r²SCAN-D4/SMD//B3LYP-D4 gives the reaction in water with H2O2 and In(NH2)2(NH3)(NHIn(NH2)2(NH3)) as reactants and In(NH2)2(NH3)(OOH) and In(NH2)3(NH3) as products (purely implicit solvation in pure water, undissociated molecules at 1 M) (remark: checked against only a few measurements) a G(products) − G(reactants) at 25 °C of -27.7 kJ/mol.
HISS predicts that the Ga_Si defect near the interface of SiO2 with the polar faces of GaN (5.7 Å into amorphous SiO2 from interface 2 (N face, (000-1), of GaN), site bonded to 4 O) (remark: one site in one model; the same calculation in HSE06 missed its lab check) has a (0/-1) charge transition level above the VBM of GaN of 0.93 eV.
HSE06 on r²SCAN geometries predicts that an O atom (bonded to 3 Ga; 3.43 Å from the defect) at an O vacancy holding one H (charge -1; as H on metal; the missing O was bonded to 1 In and 3 Ga; nearest metals Ga at 1.7 Å, Ga at 1.9 Å, Ga at 2.2 Å, In at 2.5 Å and Ga at 3.4 Å) in amorphous ternary oxide containing indium and gallium in a mole ratio of 1 to 2 (remark: such values missed their lab check; a learned potential made the glass; it may ionize in a larger cell; metals trap two of the electrons, and in HSE06 such forms are almost never as stable as charge +1) has a nuclear quadrupole coupling constant C_Q of ¹⁷O of 4.27 MHz.
rev-vdW-DF2 with HSE06 band edges predicts that the Pt_Zn defect in MgZnSe2 (P-4m2) (ordered compound, μ_i set to the pure elements) (remark: not checked against measurements) has a defect formation energy at mid-gap of 3.02 eV and a defect charge state q (E_F at midgap) of 0.00 e.
HSE predicts that a vanadium atom occupying a Si lattice site neighboring a Sc atom occupying a Si lattice site in 4H-silicon carbide (4H polytype, charge -1, spin 1/2, on the quasi-cubic site of Si and the quasi-cubic site of Si, about C1 symmetry, nucleus: Si with 4 C at 1.83 to 1.90 Å, 3.15 Å from the atom with the most spin) (remark: the isotropic part lacks core polarization) has a Si-29 contact hyperfine constant of -24.3 MHz and a silicon-29 dipolar hyperfine coupling constant (A∥ − A_iso)/2 of -1.34 MHz.
HSE predicts that an O atom (bonded to 1 Al at 1.77 Å and 2 In at 2.02 to 2.15 Å; 3.1 Å from the defect's centre; 2.0 Å into the amorphous InGaZnO4 from the interface) at an O vacancy with added S (charge 0; 1.6 Å into the amorphous InGaZnO4 from the interface) in a stack of amorphous InGaZnO4 capped with amorphous Al2O3 (remark: one small model of the interface) has an IAO partial charge on O in the ground state of -0.89 e.
r²SCAN+rVV10 on rescaled rev-vdW-DF2 geometries gives S substituting for one Si atom at a depth of 0.4 Å in Sc-terminated ScSi(010) (axes c < a < b, S relaxes off the site) (remark: the same calculation in rev-vdW-DF2 missed its lab check on pure metals; reference state: run without spin, though it may be magnetic) an E_seg (vs. equivalent site 5.4 Å deep, negative when this site is preferred) of -1.37 eV.
r²SCAN ΔSCF on r²SCAN+rVV10 geometries predicts that a Mo atom (in Cl2MoO; bonded to O and 2 Cl, and to 4 Cu of the surface) of the adsorbed product of the step MoO2Cl2 → MoOCl2* + O* on clean Cu(111) (surface coverage 1.14 nm⁻²) (remark: not checked against measurements; not fully relaxed in its magnetic state; the product may have lower forms; less sure for a transition metal in a compound) has a Mo 3d5/2 CLS (reference: Mo bonded to 2 O and 2 Cl in MoO2Cl2 gas, adsorbate-free surface WF added) of -5.84 eV, a Mo 3d5/2 initial-state CLS (vs. Mo bonded to 2 O and 2 Cl in gas-phase MoO2Cl2, adsorbate-free surface work function added) of -1.75 eV and a final-state (screening) part of the Mo 3d5/2 shift (relative to Mo bonded to 2 O and 2 Cl in gaseous MoO2Cl2, after adding the adsorbate-free surface's work function) of -4.09 eV.
harmonic transition-state theory on RPBE//rev-vdW-DF2 predicts that the reaction Al(CH3CH(CH2)CH3)3* → Al(CH3CH(CH2)CH3)2* + CH3CH(CH2)CH3* on Al/Ni-terminated NiAl(110) precovered with 1.2 acac per nm² (1.64 nm² cell, acac: acetylacetonate) (remark: the saddle has no imaginary mode on a rigid slab; may be too fast, as any rise to the separated fragments isn't counted) has a log10 of the reactive sticking coefficient at 300 °C, neglecting site blocking by the layer of -22.1.
HSE predicts that Ca on Al's site next to interstitial Cu in α-Al2O3 (R-3c) (charge +1, spin 1/2, about C1 symmetry, nucleus: O with 4 Al at 1.89 to 2.09 Å and 1 Cu at 2.03 Å, 2.03 Å from the atom with the most spin) has a l = 1 component of the spin population in the atom's PAW sphere of 0.025 electrons.
HSE06 on r²SCAN+rVV10 geometries predicts that hafnium- and carbon-doped cubic rocksalt Al0.75Sc0.25N (4.17% of cation sites and 4.17% of anion sites, respectively) (relaxed lattice parameters and positions (zero stress), one Al34Sc12Hf2C2N46 SQS, no configurational averaging) (remark: this method missed its lab check) has a calculated band gap E_g (counting any defect levels) of 2.43 eV.
RPBE//r²SCAN+rVV10 gives the removal of one surface atom as Ir(g) on initially bare Ir(111), after adsorbing 3.9 O per nm² (0.76 nm² cell) (remark: not checked against measurements; an upper bound) a lowest-energy removal cost among the sites examined, any ligands taken off the surface of 7.45 eV.
HSE06 on r²SCAN geometries predicts that an O atom (bonded to 3 In and 2 Zn at 2.09 to 2.48 Å) in amorphous In-Ga-Zn oxide (In:Ga:Zn = 3:2:1) (defect-free, quenched sample 5) (remark: such values missed their lab check; a learned potential made the glass) has a nuclear quadrupole coupling constant C_Q of ¹⁷O of -3.05 MHz.
r²SCAN predicts that an O atom (bonded to 2 Ga and 1 Zn; 2.59 Å from the defect) at interstitial H (charge -1; as H on metal; nearest metals Zn at 1.6 Å, Zn at 1.7 Å, Zn at 2.9 Å, Zn at 3.1 Å and Ga at 3.2 Å) in amorphous Ga-Zn oxide (Ga:Zn = 1:2) (remark: such values missed their lab check; a learned potential made the glass; usually not the lowest form at this charge) has a nuclear quadrupole coupling constant C_Q of ¹⁷O of 5.97 MHz and an electric-field-gradient (EFG) asymmetry η of 0.18.
RPBE//rev-vdW-DF2 predicts that Al(C2H5)3Br* → Al(C2H5)2Br* + C2H5* on D0₂₃ ZrAl3(110) (Al-terminated) (remark: this method puts whole depositions too far uphill) has a reaction energy at infinite separation of the adsorbed species of -0.40 eV.
HSE06-D3(BJ)//r²SCAN+rVV10 predicts that the etch step (*N)2(*NH)SiF + HF(g) + HF(g) → (*N)2SiF2 + *NH2 + HF(g) (HF breaking the Si-N back bond (to *NH), with a second HF as the proton's relay) on amorphous Si3N4 substrate covered with NH2 at 4.3 per nm² and NH at 4.3 per nm² (1.16 nm² slab cell, reaction at the Si with starting bonds of 1.61 Å to F and 1.70, 1.78 and 1.82 Å to N, of which the 1.70 Å one is cleaved) (remark: r2SCAN+rVV10 missed its lab check on barriers; a higher saddle may lie on the way; its edge-sharing tetrahedra may be unusually reactive; one patch of a glass that a learned potential made; one site of one small amorphous model; the path runs on past a lower adduct; the saddle covers only a later part of the step; the saddle covers only part of the step; the surface is metastable, as it has a lower form) has an E_a,rev (from an intermediate) of 0.43 eV.
transition-state theory on PBEsol with r²SCAN+rVV10's prefactor gives a single Co adatom on a coherently strained Mo bilayer on a substrate of Ru(0001) (remark: not checked against measurements; functionals disagree on its spin; the added element's arrangement is assumed) a single-path hopping rate in the second most favorable direction at 25 °C of 24000 s⁻¹, a single-path hopping rate in the second most favorable direction at 100 °C of 970000 s⁻¹, a single-path hopping rate in the second most favorable direction at 250 °C of 6.4e+07 s⁻¹ and a single-path hopping rate in the second most favorable direction at 400 °C of 6.6e+08 s⁻¹.
rev-vdW-DF2 gives the MoBr4 adsorbate on the silicon-terminated (110) face of Mo3Si already covered by 8.9 additional silicon atoms per square nanometer (1.35 nm² of surface per periodic cell) (remark: an adsorbed state may be short-lived) a nearest-neighbour Mo_ads–Si_surf distance of 2.56 Å, a shortest molybdenum-molybdenum bond from adsorbate to surface of 3.05 Å, a nearest-neighbour Br_ads–Si_surf distance of 2.39 Å and a d_max(Mo-Br) within the adsorbate of 2.93 Å.
RPBE predicts that an unsaturated bond on a Si atom bonded to three O atoms, close to the interface of SiO2 on Si0.75Ge0.25(110) strained to match Si (4.3 Å into the amorphous SiO2 from interface 2, total charge 0, reaction: Si-F + H2O → Si-OH + HF) (remark: one path at one site in one model; not checked against measurements) has an E_a (forward) of 1.22 eV, a backward barrier of 0.71 eV and an energy difference between final and initial states, E_f − E_i of 0.51 eV.
PBEsol ΔSCF on r²SCAN+rVV10 geometries gives an N atom (bonded to 2 C and Hf, and to Si of the surface; one of 2 alike) of intact adsorbed Hf(NMe2)4 on bare Si0.5Ge0.5(100), with buckled dimers (p(2×2)) (coverage 0.82 per nm²) (remark: not checked against measurements; one random arrangement of the alloy; a bond of the surface opens) a N 1s binding energy shift relative to N bonded to 2 C and one Hf in gas-phase TDMAH of 1.15 eV.
RPBE//rev-vdW-DF2 gives NH* scission (→ H* + N*) on HfSi(210), Si-terminated, with lattice parameters b < c < a (remark: not checked against measurements) a reaction energy at infinite separation of the adsorbed species of 0.45 eV.
optB88-vdW//rev-vdW-DF2 predicts that Al(CH3CH(CH2)CH3)3 adsorbed on Al/Sc-terminated Al3Sc(111) precovered with 6.9 Cl per nm² (2.03 nm² of surface per periodic cell) (remark: the same calculation in rev-vdW-DF2 missed its lab check on clean surfaces; it binds differently on the clean surface) has a change in adsorption energy relative to the clean surface (positive = weaker binding) of 0.48 eV.
binary-encounter-Bethe (BEB) theory on G0W0 levels//ωB97X-D3(BJ) gives gaseous Co(OH)2 (name: dihydroxocobalt) (remark: not checked against measurements) a maximum total EI cross section of 7.87 Å² and an electron energy at the ionization cross section maximum of 100 eV.
r²SCAN gives an In atom (with a share of the trapped electrons; neighbours O at 2.20, 2.20, 2.25, 2.29 and 2.37 Å; nearest metal In at 2.78 Å; 3.38 Å from the defect) at interstitial H (charge -1; as a hydroxyl; nearest metals In at 2.4 Å, Ga at 2.5 Å, In at 2.8 Å, In at 2.8 Å and In at 3.2 Å) in amorphous multicomponent oxide with In, Ga and Zn cations in a mole ratio of 2:1:1 (remark: not checked against measurements; a learned potential made the glass; it may ionize in a larger cell; metals trap two of the electrons, and in HSE06 such forms are almost never as stable as charge +1; includes a lasting rearrangement of the glass; without the cell's charged background, about 0.2 eV higher per unit of positive charge; with the core hole its sign may differ) a ΔE_B(In 1s, initial state) with respect to the pristine-film In average of -0.09 eV and an In 1s binding energy shift in the initial-state approximation, relative to the same atom without the defect of 0.03 eV.